{"formula": "pristine W(110)", "case": "tetrakis(dimethylamido)hafnium adsorbed on a full inhibitor layer of trichloro(propyl)silane (bound by Si(nPr)Cl3 → SiC3H7* + 3 Cl*; 1.3 per nm²), less one molecule per cell,, cell footprint 1.48 nm², gas pressure set to 10 Pa", "xc": "transition-state theory on optB88-vdW//r2SCAN+rVV10", "remark": "not checked against measurements; the inhibitors move aside, over an unknown barrier; with estimated vibrations", "log10 of the equilibrium fractional coverage by the intact molecule, ignoring reactions (250 °C)": 0.0}
{"formula": "pristine Mo(110)", "case": "trimethylgallium adsorbed on a full inhibitor layer of butanethiol (bound by BuSH → C4H9S* + ½ H2; 5.9 per nm²), less one molecule per cell,, cell footprint 1.54 nm², gas pressure set to 10 Pa", "xc": "transition-state theory on r2SCAN+rVV10", "remark": "not checked against measurements; with estimated vibrations", "log10 of the equilibrium fractional coverage by the intact molecule, ignoring reactions (250 °C)": -9.3}
{"formula": "amorphous Al2O3 with 7.2 OH per nm²", "case": "Mo(C6H6)2 adsorbed on a full inhibitor layer of acetylacetone (enol) (bound by Hacac + OH* → C5H7O2* + H2O; 3.6 per nm²), less one molecule per cell,, 1.11 nm² cell, gas at 10 Pa", "xc": "transition-state theory on rev-vdW-DF2//r2SCAN+rVV10", "remark": "not checked against measurements; a structure isn't fully relaxed; one patch of a glass that a learned potential made; the slab has a lower form; with estimated vibrations", "log10 of the equilibrium fractional coverage by the intact molecule, ignoring reactions (250 °C)": -8.6}
{"formula": "clean TiN(100)", "case": "bis(ethylcyclopentadienyl)ruthenium adsorbed on a full inhibitor layer of benzenethiol (bound by PhSH → C6H5S* + ½ H2; 2.8 per nm²), cell footprint 1.78 nm², gas pressure set to 10 Pa", "xc": "transition-state theory on optB88-vdW//r2SCAN+rVV10", "remark": "not checked against measurements; with estimated vibrations", "log10 of the equilibrium fractional coverage by the intact molecule, ignoring reactions (250 °C)": -5.6}
{"formula": "amorphous SiO2 with 4.1 OH/nm²", "case": "tetrakis(dimethylamido)hafnium adsorbed on a full inhibitor layer of acetic acid (bound by AcOH + OH* → C2H3O2* + H2O; 3.4 per nm²), less one molecule per cell,, cell footprint 1.45 nm², gas pressure set to 10 Pa", "xc": "transition-state theory on rev-vdW-DF2//r2SCAN+rVV10", "remark": "not checked against measurements; one patch of a glass that a learned potential made; the slab has a lower form; with estimated vibrations", "log10 of the equilibrium fractional coverage by the intact molecule, ignoring reactions (250 °C)": -11.8}
{"formula": "pristine Ru(0001)", "case": "isopropoxodimethylaluminium adsorbed on a full inhibitor layer of acetylacetone (enol) (bound by Hacac → C5H7O2* + ½ H2; 2.5 per nm²), cell footprint 1.57 nm², gas pressure set to 10 Pa", "xc": "transition-state theory on optB88-vdW//r2SCAN+rVV10", "remark": "not checked against measurements; with estimated vibrations", "log10 of the equilibrium fractional coverage by the intact molecule, ignoring reactions (250 °C)": -1.0}
{"formula": "hydroxylated m-ZrO2(-111) with 4.5 bridging OH/nm²", "case": "MoOF4 adsorbed, cell footprint 1.33 nm², gas pressure set to 10 Pa", "xc": "transition-state theory on r2SCAN+rVV10", "remark": "not checked against measurements; includes a rearrangement of the surface", "log10 of the equilibrium fractional coverage by the intact molecule, ignoring reactions (250 °C)": 0.0}
{"formula": "amorphous HfO2 with 6.7 OH/nm²", "case": "aniline adsorbed, cell footprint 1.19 nm², gas pressure set to 10 Pa", "xc": "transition-state theory on ωB97M-V//r2SCAN+rVV10", "remark": "not checked against measurements; one patch of a glass that a learned potential made", "log10 of the equilibrium fractional coverage by the intact molecule, ignoring reactions (250 °C)": -0.8}